DFT results

DFT (r2SCAN) gives an In atom (bonded to 6 O; 3.75 Å from the defect) at interstitial H (charge +1; as a hydroxyl; nearest metals Ga at 2.5 Å, Ga at 2.7 Å, Ga at 2.7 Å, In at 2.7 Å and Ga at 3.3 Å) in amorphous In-Ga-O with In:Ga = 1:2 (remark: such values missed their lab check, which had only other elements; a learned potential made the glass; the sign means little, as η is near 1) a ¹¹⁵In nuclear quadrupole coupling constant (C_Q) of -299 MHz and an EFG tensor asymmetry of 0.90.
HSE06 on r2SCAN geometries predicts that an In atom (bonded to 5 O and 1 H; to 6 O without the defect; 2.07 Å from the defect) at an O vacancy holding one H (charge -1; as H on metal; the missing O was bonded to 4 In; nearest metals In at 2.1 Å, In at 2.2 Å, In at 2.3 Å, In at 2.4 Å and Ga at 2.7 Å) in amorphous In-Ga oxide (In:Ga = 2:1) (remark: such values missed their lab check, which had only other elements; a learned potential made the glass; it may ionize in a larger cell; metals trap two of the electrons, and in HSE06 such forms are almost never as stable as charge +1; the sign means little, as η is near 1) has a ¹¹⁵In nuclear quadrupole coupling constant (C_Q) of 266 MHz.
LAK on r2SCAN geometries predicts that an In atom (bonded to 6 O; 3.51 Å from the defect) at an O vacancy holding one H (charge -1; as H on metal; the missing O was bonded to 3 In; nearest metals In at 2.0 Å, In at 2.1 Å, In at 2.3 Å, In at 3.1 Å and In at 3.3 Å) in amorphous In-Ga-Zn-O (In:Ga:Zn = 4:1:1) (remark: such values missed their lab check, which had only other elements; a learned potential made the glass; metals trap two of the electrons, and in HSE06 such forms are almost never as stable as charge +1; includes a lasting rearrangement of the glass) has a ¹¹⁵In nuclear quadrupole coupling constant (C_Q) of -193 MHz.
r2SCAN with semicore states gives an In atom (bonded to 5 O at 2.07 to 2.17 Å) in amorphous In-Zn-O with In:Zn = 1:2 (melt-quench model no. 3, without defects) (remark: such values missed their lab check, which had only other elements; a learned potential made the glass) a ¹¹⁵In nuclear quadrupole coupling constant (C_Q) of 144 MHz.
DFT (r2SCAN) predicts that an In atom (bonded to 5 O; to 6 O without the defect; 2.46 Å from the defect) at an O vacancy holding one H (charge +1; as H on metal; the missing O was bonded to 1 In, 1 Ga and 2 Zn; nearest metals Ga at 1.9 Å, Zn at 2.3 Å, In at 2.5 Å, Zn at 2.6 Å and Ga at 3.2 Å) in amorphous In-Ga-Zn-O (In:Ga:Zn = 3:2:1) (remark: such values missed their lab check, which had only other elements; a learned potential made the glass; includes a lasting rearrangement of the glass; the sign means little, as η is near 1) has a ¹¹⁵In nuclear quadrupole coupling constant (C_Q) of 146 MHz and an EFG tensor asymmetry of 0.90.
LAK on r2SCAN geometries gives an In atom (bonded to 5 O; 3.45 Å from the defect) at an O vacancy (charge +2; the missing O was bonded to 3 In and 1 Zn; nearest metals Zn at 1.3 Å, In at 2.3 Å, In at 2.4 Å, In at 2.9 Å and Zn at 3.2 Å) in amorphous In-Zn-O with In:Zn = 5:1 (remark: such values missed their lab check, which had only other elements; a learned potential made the glass; includes a lasting rearrangement of the glass) a ¹¹⁵In nuclear quadrupole coupling constant (C_Q) of -161 MHz.
HSE06 on r2SCAN geometries predicts that an In atom (bonded to 5 O; 3.52 Å from the defect) at an O vacancy (charge 0; the missing O was bonded to 2 In and 1 Ga; nearest metals In at 1.6 Å, Ga at 1.7 Å, In at 2.2 Å, In at 3.1 Å and Zn at 3.5 Å) in amorphous In-Ga-Zn oxide (In:Ga:Zn = 3:1:1) (remark: such values missed their lab check, which had only other elements; a learned potential made the glass) has a ¹¹⁵In nuclear quadrupole coupling constant (C_Q) of -248 MHz.
DFT (r2SCAN) predicts that an In atom (bonded to 6 O; to 5 O without the defect; 3.00 Å from the defect) at interstitial H (charge -1; as a hydroxyl; nearest metals Zn at 2.4 Å, Zn at 2.5 Å, In at 2.7 Å, In at 2.8 Å and In at 3.0 Å) in amorphous In-Zn-O with In:Zn = 2:1 (remark: such values missed their lab check, which had only other elements; a learned potential made the glass; metals trap two of the electrons, and in HSE06 such forms are almost never as stable as charge +1; includes a lasting rearrangement of the glass) has a ¹¹⁵In nuclear quadrupole coupling constant (C_Q) of -168 MHz and an EFG tensor asymmetry of 0.30.
HSE06 on r2SCAN geometries predicts that an In atom (bonded to 6 O; 3.37 Å from the defect) at an O vacancy holding two H (charge 0; as two H on metals; the missing O was bonded to 3 In and 1 Ga; nearest metals Ga at 1.8 Å, In at 2.3 Å, In at 2.4 Å, In at 2.5 Å and In at 3.6 Å) in amorphous In-Ga-Zn-O (In:Ga:Zn = 10:1:1) (remark: such values missed their lab check, which had only other elements; a learned potential made the glass; includes a lasting rearrangement of the glass) has a ¹¹⁵In nuclear quadrupole coupling constant (C_Q) of -451 MHz.
DFT (r2SCAN) predicts that an In atom (bonded to 5 O; 3.63 Å from the defect) at interstitial H (charge +1; as a hydroxyl; nearest metals In at 2.6 Å, Ga at 2.6 Å, Ga at 2.7 Å, In at 2.9 Å and In at 2.9 Å) in amorphous In-Ga-O with In:Ga = 3:1 (remark: such values missed their lab check, which had only other elements; a learned potential made the glass; the sign means little, as η is near 1) has a ¹¹⁵In nuclear quadrupole coupling constant (C_Q) of -263 MHz and an EFG tensor asymmetry of 0.90.
HSE06 on r2SCAN geometries predicts that an In atom (bonded to 5 O; 3.36 Å from the defect) at an O vacancy with one H 4.3 Å away (charge -1; as H on metal; the missing O was bonded to 1 In and 2 Ga; the metals nearest to the vacant site are Ga at 1.6 Å, Ga at 1.7 Å, In at 1.8 Å, Ga at 2.7 Å and Ga at 4.2 Å) in amorphous In-Ga-O with In:Ga = 1:1 (remark: such values missed their lab check, which had only other elements; a learned potential made the glass; metals trap two of the electrons, and in HSE06 such forms are almost never as stable as charge +1) has a ¹¹⁵In nuclear quadrupole coupling constant (C_Q) of -238 MHz.
LAK on r2SCAN geometries predicts that an In atom (bonded to 6 O; 2.13 Å from the defect) at an O vacancy (charge +2; the missing O was bonded to 1 In, 1 Ga and 1 Zn; nearest metals In at 2.1 Å, Ga at 2.4 Å, Zn at 2.7 Å, Ga at 3.6 Å and Ga at 3.7 Å) in melt-quenched amorphous InGaZnO4 (quench rate 3 K/ps) (remark: such values missed their lab check, which had only other elements; a learned potential made the glass; includes a lasting rearrangement of the glass) has a ¹¹⁵In nuclear quadrupole coupling constant (C_Q) of 137 MHz.
LAK on r2SCAN geometries predicts that an In atom (bonded to 6 O; 3.39 Å from the defect) at an O vacancy with one H 3.3 Å away (charge -1; as H on metal; the missing O was bonded to 3 In; the metals nearest to the vacant site are In at 1.4 Å, In at 1.9 Å, In at 2.3 Å, In at 3.1 Å and In at 3.8 Å) in amorphous In2O3 (remark: such values missed their lab check, which had only other elements; a learned potential made the glass; metals trap two of the electrons, and in HSE06 such forms are almost never as stable as charge +1) has a ¹¹⁵In nuclear quadrupole coupling constant (C_Q) of 271 MHz.
LAK on r2SCAN geometries gives an In atom (bonded to 5 O; to 6 O without the defect; 2.48 Å from the defect) at an O vacancy holding one H (charge +1; as H on metal; the missing O was bonded to 2 In, 1 Ga and 1 Zn; nearest metals Ga at 1.7 Å, In at 2.2 Å, In at 2.5 Å, Zn at 2.5 Å and Ga at 3.2 Å) in amorphous In-Ga-Zn-O (In:Ga:Zn = 2:1:3) (remark: such values missed their lab check, which had only other elements; a learned potential made the glass) a ¹¹⁵In nuclear quadrupole coupling constant (C_Q) of 242 MHz.
r2SCAN with semicore states gives an In atom (bonded to 6 O at 2.13 to 2.42 Å) in amorphous In-Ga-Zn-O (In:Ga:Zn = 2:3:1) (melt-quench model no. 5, without defects) (remark: such values missed their lab check, which had only other elements; a learned potential made the glass) a ¹¹⁵In nuclear quadrupole coupling constant (C_Q) of -112 MHz.
DFT (r2SCAN) gives an In atom (bonded to 5 O; 3.28 Å from the defect) at interstitial H (charge +1; as a hydroxyl; nearest metals In at 2.6 Å, Zn at 2.7 Å, In at 2.7 Å, Ga at 2.7 Å and In at 3.0 Å) in amorphous In-Ga-Zn-O (In:Ga:Zn = 2:1:2) (remark: such values missed their lab check, which had only other elements; a learned potential made the glass) a ¹¹⁵In nuclear quadrupole coupling constant (C_Q) of -165 MHz and an EFG tensor asymmetry of 0.49.